Ga2TiO5 (C2/c) (+1.6% uniaxial strain along [010]) was studied in PBE, where its lattice parameter a equals 10.06 Å, its b lattice parameter equals 5.110 Å, its lattice parameter c equals 7.030 Å, its density equals 5.244 g/cc, its avg. NN distance rNN equals 1.936 Å and its shortest center-to-vertex distance in the O coordination polyhedron equals 1.883 Å. Within PBEsol, ScBN2 (P-6m2) is found to have a softest optical mode frequency at q = 0 (negative if unstable) of -731.1 cm⁻¹. Zr3TiSi4 (Pm) was studied in LDA, where its DOS within ~0.2 eV of EF equals 0.288 states/eV per atom. In2AlN3 (P-3m1) (at 8 GPa) was studied in r2SCAN, where its computed band gap equals 1.96 eV.